Calculated properties

Crystal, Space group, System, Theory, Theoretical energy band gap [eV]
orthorhombic Be2PN3, #36, -0.75% uniaxial strain parallel to [001], hybrid DFT (HSE06), 6.36
monoclinic TlAuBr4, #12, -, CAM-B3LYP, 4.12
Ca2SbI, R-3m, -, DFT (LDA), 0.83
trigonal ordered YAl0.5Ga0.5WO6, #147, constrained to the Sc2AlGaW2O12 lattice, hybrid DFT (HSE06), 4.66